When the etch step (*Ge)2(*SiH)Ge• + CF3I(g) → (*Ge)2(*SiH)GeI + CF3(g) (the dangling bond taking I from CF3I) on Si0.5Ge0.5(100)-(2×1), with one H on each dimer atom (1.22 nm² cell) is calculated with r2SCAN+rVV10 (remark: one random arrangement of the alloy), the new Ge-I bond length in the product is 2.56 Å.